First-principles data

crystal; symmetry; case; theory; bulk modulus [GPa]
Ag2HfCl6; R-3; -; r2SCAN+D3(BJ); 24
CoIn; Pm-3m; -; vdW-DF-cx; 147
Co5Al2In; Cmmm; -; PET-OMat-S (machine-learned potential); 158
FeCo5Cd2; I4/mmm; -; MACE-MPA-0 (machine-learned potential); 148
Pt4Pd4Ga; I4/mmm; constrained to the Pt4Ni4Ga lattice; MACE-MPA-0 (machine-learned potential); 405
Fe2AsI; R3m; -; MACE-MPA-0 (machine-learned potential); 37
TaS2; R-3m; -; r2SCAN+D3(BJ); 50
Ti2CoAl3; P63/mmc; -; PET-OMat-S (machine-learned potential); 124